Computed values

formula; space group; method; result
KPaF6 (potassium hexafluoroprotactinate(V)); Fm-3m; r²SCAN; "mass density 2.98 g/cm³; E_coh per atom 5.40 eV atom⁻¹"
scheelite ytterbium orthoarsenate; -; r²SCAN; calculated direct band gap 0.81 eV
LuYBr3; C2/m; r2SCAN+rVV10; heat of formation -1.70 eV atom⁻¹
K2W3Mo3Se6; P321; r²SCAN; heat of formation -0.72 eV atom⁻¹
Sr3CdBr8; R-3m; DD-RSH-CAM with spin-orbit coupling; calculated band-gap energy 5.37 eV
Rb2SnF6 (rubidium hexafluorostannate(IV)); P-3m1; r²SCAN; atomic volume 16.8 Å3/atom
KCuS; Pnma; r²SCAN; "mass density 2.54 g/cm³; decomposition energy ΔE_d (compound minus competing phases) -7 meV per atom; E_coh per atom 3.43 eV atom⁻¹"
La3Th4Sc4; I4/mmm; GGA-PBEsol; atomic volume 28.8 Å3/atom